{"compound": "the reaction cyclo[CH(O)CHCHCHCH]* → cyclo[CCHCH(O)CHCH]* + H* on Ir(211)", "method": "harmonic transition-state theory on r2SCAN+rVV10//rev-vdW-DF2", "remark": "the same calculation in rev-vdW-DF2 missed its lab check on barriers", "log10 of the forward rate constant in s⁻¹ at 200 °C": 3.9, "log10 of the forward rate constant in s⁻¹ at 300 °C": 5.5, "log10 of the forward rate constant in s⁻¹ at 400 °C": 6.7, "common logarithm of the rate constant of the back reaction in s⁻¹ per site, at 300 °C and unit coverages": 7.6}
{"compound": "scission of surface-bound CC(O)O into surface-bound CO2 and a carbon adatom on Rh(211)", "method": "harmonic transition-state theory on RPBE//rev-vdW-DF2", "log10 of the forward rate constant in s⁻¹ at 200 °C": 6.2, "log10 of the forward rate constant in s⁻¹ at 300 °C": 7.6, "log10 of the forward rate constant in s⁻¹ at 400 °C": 8.6, "common logarithm of the rate constant of the back reaction in s⁻¹ per site, at 300 °C and unit coverages": 7.0}
{"compound": "the reaction HCl* → Cl* + H* on Mo(321)", "method": "harmonic transition-state theory on optB88-vdW//rev-vdW-DF2", "remark": "the same calculation in rev-vdW-DF2 missed its lab check on barriers; no saddle, as the path falls straight to the products", "log10 of the forward rate constant in s⁻¹ at 200 °C": 12.6, "log10 of the forward rate constant in s⁻¹ at 300 °C": 12.6, "log10 of the forward rate constant in s⁻¹ at 400 °C": 12.6, "common logarithm of the rate constant of the back reaction in s⁻¹ per site, at 300 °C and unit coverages": -11.3, "log10 γ at 300 °C, γ = reaction probability per gas-surface collision": 0.0}
{"compound": "NH3* + F* → NH2* + HF* step on the (0001) surface of Ru", "method": "harmonic transition-state theory on optB88-vdW//rev-vdW-DF2", "remark": "the same calculation in rev-vdW-DF2 missed its lab check on barriers; a lower minimum lies just before the saddle", "log10 of the site-normalized forward rate constant in s⁻¹ at unit coverages, 200 °C": 4.0, "log10 of the site-normalized forward rate constant in s⁻¹ at unit coverages, 300 °C": 5.4, "log10 of the site-normalized forward rate constant in s⁻¹ at unit coverages, 400 °C": 6.4}
{"compound": "the reaction SiHF* → SiH* + F* on Si-terminated TaSi2(10-12)", "method": "harmonic transition-state theory on optB88-vdW//rev-vdW-DF2", "remark": "the same calculation in rev-vdW-DF2 missed its lab check on barriers; the surface itself rearranges", "log10 of the forward rate constant in s⁻¹ at 200 °C": 6.0, "log10 of the forward rate constant in s⁻¹ at 300 °C": 7.2, "log10 of the forward rate constant in s⁻¹ at 400 °C": 8.1, "common logarithm of the rate constant of the back reaction in s⁻¹ per site, at 300 °C and unit coverages": 7.7}
{"compound": "the reaction chain-C6* → 2 CCC* on Si-terminated NbSi2(10-12)", "system": "chain-C6: a chain of bare carbon atoms", "method": "harmonic transition-state theory on RPBE//rev-vdW-DF2", "remark": "the surface itself rearranges", "log10 of the forward rate constant in s⁻¹ at 200 °C": -1.3, "log10 of the forward rate constant in s⁻¹ at 300 °C": 1.5, "log10 of the forward rate constant in s⁻¹ at 400 °C": 3.5, "common logarithm of the rate constant of the back reaction in s⁻¹ per site, at 300 °C and unit coverages": -3.7}
{"compound": "surface reaction H2O* + Cl* → HCl* + OH* on the Al-terminated Al3Ti(110) surface", "method": "harmonic transition-state theory on r2SCAN+rVV10//rev-vdW-DF2", "remark": "the same calculation in rev-vdW-DF2 missed its lab check on barriers; a lower minimum lies just before the saddle", "log10 of the site-normalized forward rate constant in s⁻¹ at unit coverages, 200 °C": 6.3, "log10 of the site-normalized forward rate constant in s⁻¹ at unit coverages, 300 °C": 7.2, "log10 of the site-normalized forward rate constant in s⁻¹ at unit coverages, 400 °C": 7.9}
{"compound": "loss of one F atom from adsorbed SiH2F2 to the surface, forming SiH2F* and F*, on Si-terminated MoSi2(112) in the tetragonal phase", "method": "harmonic transition-state theory on optB88-vdW//rev-vdW-DF2", "remark": "the same calculation in rev-vdW-DF2 missed its lab check on barriers", "log10 of the forward rate constant in s⁻¹ at 200 °C": 3.2, "log10 of the forward rate constant in s⁻¹ at 300 °C": 4.6, "log10 of the forward rate constant in s⁻¹ at 400 °C": 5.7, "common logarithm of the rate constant of the back reaction in s⁻¹ per site, at 300 °C and unit coverages": -2.5, "log10 γ at 300 °C, γ = reaction probability per gas-surface collision": -8.1}
{"compound": "dissociation step *Co(CO)2(NO) → *Co(CO)(NO) + *CO on the (110) facet of CoAl terminated by both Al and Co", "method": "harmonic transition-state theory on optB88-vdW//rev-vdW-DF2", "remark": "the same calculation in rev-vdW-DF2 missed its lab check on barriers", "log10 of the forward rate constant in s⁻¹ at 200 °C": 9.2, "log10 of the forward rate constant in s⁻¹ at 300 °C": 9.7, "log10 of the forward rate constant in s⁻¹ at 400 °C": 10.1, "common logarithm of the rate constant of the back reaction in s⁻¹ per site, at 300 °C and unit coverages": 7.1}
{"compound": "SiCl2F* ⟶ SiCl2* + F* at the Si-terminated (011) facet of PtSi (lattice constants b < a < c)", "method": "harmonic transition-state theory on r2SCAN+rVV10//rev-vdW-DF2", "remark": "the same calculation in rev-vdW-DF2 missed its lab check on barriers", "log10 of the forward rate constant in s⁻¹ at 200 °C": 4.7, "log10 of the forward rate constant in s⁻¹ at 300 °C": 6.1, "log10 of the forward rate constant in s⁻¹ at 400 °C": 7.1, "common logarithm of the rate constant of the back reaction in s⁻¹ per site, at 300 °C and unit coverages": 4.2}
{"compound": "SiI3N(C(CH3)(NCH(CH3)2))(CH(CH3)2)* → iPr-amd* + SiI3* on the Si-terminated CoSi2(111) surface", "system": "iPr-amd: N,N'-diisopropylacetamidinate", "method": "harmonic transition-state theory on optB88-vdW//rev-vdW-DF2", "remark": "the same calculation in rev-vdW-DF2 missed its lab check on barriers; a lower, chelated state may have been missed", "log10 of the forward rate constant in s⁻¹ at 200 °C": -8.8, "log10 of the forward rate constant in s⁻¹ at 300 °C": -5.1, "log10 of the forward rate constant in s⁻¹ at 400 °C": -2.5}
{"compound": "O-transfer step from adsorbed CH3N(CH3)CHO to the Cu(111) surface, CH3N(CH3)CHO* → CH3N(CH)CH3* + O*", "method": "harmonic transition-state theory on RPBE//rev-vdW-DF2", "remark": "the reactant is unbound in this method, so this means little", "log10 of the forward rate constant in s⁻¹ at 200 °C": -8.1, "log10 of the forward rate constant in s⁻¹ at 300 °C": -4.6, "log10 of the forward rate constant in s⁻¹ at 400 °C": -2.1}